Crystal; Theory; Remark; Defect formation energy at the boundary minus that of the same defect in bulk TaN [eV]
diffusion of the pair of substitutional O and a vacancy on N sites along the Σ13 (31-40) twin boundary in WC-type TaN; DFT-r2SCAN; not checked against measurements; -3.86